First-principles data

Compound; Space group; Theory; Result
LaCu4; I-4m2; DFT-r2SCAN; "root-mean-square Fermi velocity 2.29 10⁵ m/s; plasma frequency along a 1.82 eV; plasma frequency along b 1.82 eV; plasma frequency along c 1.88 eV"
Mn3FeAl4; P4/mmm; DFT-r2SCAN; "root-mean-square Fermi velocity 3.79 10⁵ m/s; plasma frequency along a 3.21 eV; plasma frequency along b 3.21 eV; plasma frequency along c 4.42 eV"
Fe2HfAl; Fm-3m; DFT-r2SCAN; "root-mean-square Fermi velocity 2.14 10⁵ m/s; plasma frequency along a 2.75 eV; plasma frequency along b 2.75 eV; plasma frequency along c 2.75 eV"
Mn5Co6Ge; Immm; DFT-r2SCAN; "root-mean-square Fermi velocity 2.42 10⁵ m/s; plasma frequency along a 2.88 eV; plasma frequency along b 2.70 eV; plasma frequency along c 2.50 eV"
NiPdGe2; Pmc21; DFT-r2SCAN; "root-mean-square Fermi velocity 7.00 10⁵ m/s; plasma frequency along a 5.13 eV; plasma frequency along b 4.18 eV; plasma frequency along c 5.20 eV"
Co7Ni3; Amm2; DFT-r2SCAN; "root-mean-square Fermi velocity 4.78 10⁵ m/s; plasma frequency along a 6.22 eV; plasma frequency along b 6.20 eV; plasma frequency along c 6.23 eV"
Sc5MnRh6; Immm; DFT-r2SCAN; "root-mean-square Fermi velocity 6.42 10⁵ m/s; plasma frequency along a 4.00 eV; plasma frequency along b 4.05 eV; plasma frequency along c 3.82 eV"
Cu15Al4Sn; P4/m; DFT-r2SCAN; "root-mean-square Fermi velocity 9.61 10⁵ m/s; plasma frequency along a 7.16 eV; plasma frequency along b 7.16 eV; plasma frequency along c 7.38 eV"
Rh4GaSi3; Pm; DFT-r2SCAN; "root-mean-square Fermi velocity 3.43 10⁵ m/s; plasma frequency along a 2.11 eV; plasma frequency along b 3.46 eV; plasma frequency along c 2.51 eV"
τ-MnAl; P4/mmm; DFT-r2SCAN; root-mean-square Fermi velocity 5.04 10⁵ m/s
NiPdAl2; P4/mmm; DFT-r2SCAN; "root-mean-square Fermi velocity 8.92 10⁵ m/s; plasma frequency along a 7.45 eV; plasma frequency along b 7.45 eV; plasma frequency along c 7.15 eV"
Mn3Co4Al; I4/mmm; DFT-r2SCAN; "root-mean-square Fermi velocity 2.27 10⁵ m/s; plasma frequency along a 2.44 eV; plasma frequency along b 2.44 eV; plasma frequency along c 2.13 eV"
TbNi2In; Pmma; DFT-r2SCAN; "root-mean-square Fermi velocity 4.29 10⁵ m/s; plasma frequency along a 4.10 eV; plasma frequency along b 4.29 eV; plasma frequency along c 3.53 eV"
YRh2Si2; I4/mmm; DFT-r2SCAN; "root-mean-square Fermi velocity 5.14 10⁵ m/s; plasma frequency along a 3.76 eV; plasma frequency along b 3.76 eV; plasma frequency along c 5.31 eV"
ZrCu7Al5; Imm2; DFT-r2SCAN; "root-mean-square Fermi velocity 6.42 10⁵ m/s; plasma frequency along a 5.44 eV; plasma frequency along b 3.96 eV; plasma frequency along c 3.92 eV"
SrCaAl4; F-43m; DFT-r2SCAN; "root-mean-square Fermi velocity 7.96 10⁵ m/s; plasma frequency along a 5.63 eV; plasma frequency along b 5.63 eV; plasma frequency along c 5.63 eV"
Pr3Ni6Si2; Im-3m; DFT-r2SCAN; "root-mean-square Fermi velocity 1.79 10⁵ m/s; plasma frequency along a 1.34 eV; plasma frequency along b 1.34 eV; plasma frequency along c 1.34 eV"
BaIr3Ge2; P6/mmm; DFT-r2SCAN; "root-mean-square Fermi velocity 7.53 10⁵ m/s; plasma frequency along a 2.90 eV; plasma frequency along b 2.90 eV; plasma frequency along c 7.75 eV"
TaRh; Pmma; DFT-r2SCAN; "root-mean-square Fermi velocity 4.62 10⁵ m/s; plasma frequency along a 3.99 eV; plasma frequency along b 6.03 eV; plasma frequency along c 5.32 eV"
Ca2Rh12Sb7; P-6; DFT-r2SCAN; "root-mean-square Fermi velocity 1.77 10⁵ m/s; plasma frequency along a 1.69 eV; plasma frequency along b 1.69 eV; plasma frequency along c 1.95 eV"
Tb2Ni2Al; Cmmm; DFT-r2SCAN; "root-mean-square Fermi velocity 5.30 10⁵ m/s; plasma frequency along a 5.34 eV; plasma frequency along b 2.97 eV; plasma frequency along c 4.72 eV"
ScCu3Al2; P63/mmc; DFT-r2SCAN; "root-mean-square Fermi velocity 6.89 10⁵ m/s; plasma frequency along a 5.46 eV; plasma frequency along b 5.46 eV; plasma frequency along c 2.75 eV"